* adsorbate-free Ru (0001) facet, surface Ru atom (bonded to 9 Ru, and to Cl of the adsorbate; level with the adsorbate-free surface's top heavy atom; one of 9 alike) beside reacted GeCl4 (split into ClGe (on Ru) and 3 × Cl (on Ru)), coverage 0.99 × 10¹⁴ cm⁻²: RPBE ΔSCF on r2SCAN+rVV10 geometries (remark: its lab check passed, but had no case like this; other products may be lower) Fermi-referenced Ru 3d5/2 XPS binding energy calibrated to a single measured peak 279.77 eV, Ru 3d5/2 chemical shift referenced to the substrate's own Ru 3d5/2 line -0.23 eV